Calculated properties

crystal  symmetry  system  functional  remark  result  expt.
double perovskite Cl6Cs2NaSc  -  -  r²SCAN+rVV10  -  volume per atom 28.2 Å^3/atom  -
B2 NiSi  Pm-3m  (110) surface, no spin  r²SCAN  -  electron work function 4.75 eV  NiSi (Pnma): work function = 4.84 eV
triclinic Ba4Fe4O11(0 1 -2) surface  P1  -  r²SCAN  -  E_surf 0.88 J m⁻²  -
Ba2Hf3O8  C2/m  -  r²SCAN  -  formation enthalpy -3.58 eV atom⁻¹  -
cubic ordered In0.75Al1.25O3  Ia-3d  element: O, temperature: 1500, vacancies: 2  PET-MAD corrected by r²SCAN, by classical dynamics  -  log₁₀ Dtr of O (or upper bound) at 1500 K for a vacancy fraction of 2% on its sublattice (classical MD, DFT-corrected potential) -6.79 cm²/s; log₁₀ O-ion conductivity (or upper bound) at 1500 K with 2% O vacancies from MD with a DFT-corrected potential -1.02 S/cm; activation energy for O diffusion with 2% O vacancies from MD with a DFT-corrected potential 0.73 eV  -
tetragonal Cu2ScZn9  I4_1/amd  -  r²SCAN  -  average vacancy-set energy 0.93 eV  -
hexagonal Nd3Sb5Ti  P6_3/mcm  -  r²SCAN  -  crystallographic density Dx 7.46 g/cm^3; formation energy ΔEcp relative to the most competing phases 43 meV atom⁻¹; DOS(EF) 0.35 per eV per atom  -
tetragonal GeSe12Si2Zn6  I-42m  -  r²SCAN  -  B0 42 GPa  -
full-Heusler GeMnRh2  -  -  r²SCAN  -  formation enthalpy -0.59 eV atom⁻¹  -
monoclinic Al2MgN4Si  Pc  -  HSE06 with spin-orbit coupling where it matters, at 300 K  -  conduction-band DOS effective mass from HSE06 0.35 m₀  -
triclinic K2MgMoO10P2  P1  -  r²SCAN  -  volume per atom 14.1 Å^3/atom  -
Y7Al24MoO48  C2  -  r²SCAN  -  B0 170 GPa  -
monoclinic BiSc6Se3(1 0 0) surface  P2_1/m  -  r²SCAN  on (100), next to Sc  r²SCAN co-adsorption energy of adjacent H2 fragments -2.20 eV  -
MgSiO3  Pbca  Pb on Si's site  r²SCAN, against HSE06's band edges  -  donor ionization energy ΔED from the conduction band edge 5.64 eV; acceptor energy level EA measured from the top of the valence band 3.92 eV; distance of the deepest charge transition level from the closer band edge 2.84 eV  -
Fe2Ge3O8  P4332  -  HSE  the magnetic order is undecided  maximum local moment m_max 3.32 Bohr magnetons; magnetization 0.00 T; lowest energy among non-FM spin configurations, referenced to FM -15 meV per magnetic atom  -
monoclinic Ge2MnO6Sr  C2/c  -  r²SCAN+U+rVV10  -  formation enthalpy -2.32 eV atom⁻¹  -
tetragonal AuCu2Th2  P4/mbm  -  r²SCAN  -  formation enthalpy -0.33 eV atom⁻¹  -
cubic Al2NZr3  P4_132  -  r²SCAN  -  formation energy E_f of the most favorable swap defect between two different elements 2.86 eV  -
triclinic C2F5LaN4Sr3  P1  -  r²SCAN+rVV10  -  B0 58 GPa  -
orthorhombic CuLuS2  Pnma  neutral copper vacancy, Cu-rich  r²SCAN  -  E_f 0.52 eV  -
Ti2Mn3Si  P63/mmc  -  r²SCAN  -  formation enthalpy -0.38 eV atom⁻¹  -
CaTa2O6  Pnma  -  HSE  -  computed band gap Eg 5.15 eV  CaTa2O6 (phase not stated): band gap = 4.0 eV
tetragonal SSiTh  I4/mmm  -  r²SCAN+rVV10  -  shear modulus 69 GPa; Young's modulus 171 GPa  -
Ca2CoIrO6  P21/c  -  HSE  -  computed band gap Eg 0.97 eV  -
orthorhombic Ge2Sb2Zr5  Cmce  -  r²SCAN  -  formation enthalpy -0.90 eV atom⁻¹  -
stannite Cu2GeHgTe4  -  -  r²SCAN+rVV10  -  volume per atom 28.2 Å^3/atom  -
cubic Ag2CdSc  Fm-3m  -  r²SCAN  -  formation enthalpy -0.24 eV atom⁻¹  -
tetragonal GeHf3O8  I-42m  -  r²SCAN  -  elongation of the Wulff polyhedron 1; flatness of the crystal's equilibrium form 1.138; area-averaged γ of the equilibrium crystal shape (ECS) 1.56 J m⁻²; ΔEf (5 nm particle) -3.169 eV atom⁻¹; Wulff shape sphericity Ψ 0.95  -
tetragonal BiSc4Te3  I4/mmm  -  r²SCAN+rVV10  -  crystallographic density Dx 6.27 g/cm^3; formation energy ΔEcp relative to the most competing phases 56 meV atom⁻¹; cohesive energy Ec 4.55 eV atom⁻¹; DOS(EF) 0.62 per eV per atom  -
tetragonal Cu3Zr4  I4/mmm  -  r²SCAN  -  total magnetic moment per atom 0.00 μ_B/atom  -
L21 CrRu2Sn  -  -  r²SCAN  -  B0 220 GPa  -
CuAu-I ordered In0.5Ga0.5As  -  silver replacing gallium  the study of a defect (r²SCAN+rVV10, against HSE06's band edges)  -  defect formation enthalpy at mid-gap EF under the growth conditions most favourable to the defect 1.29 eV  -